With LDA, we obtain for a 2D sheet of 1T'-MoTe2 (2 ML) (remark: doubtful: the average over energy may be far from the value at the Fermi level itself, and can even change the other way) a density of electronic states g(E) within roughly 0.2 eV on either side of the Fermi level of 0.270 states/eV per atom.
With rVV10, we obtain for Ti3Se2 in I4/mmm a density of electronic states g(E) within roughly 0.2 eV on either side of the Fermi level of 0.518 states/eV per atom, an isotropic shear modulus μ (Hill approximation) of 37.61 GPa, a Hill-averaged Young's modulus of 92.83 GPa, a stiffness matrix element C11 of 179.5 GPa, a stiffness matrix element C12 of 76.24 GPa and a stiffness matrix element C13 of 16.47 GPa.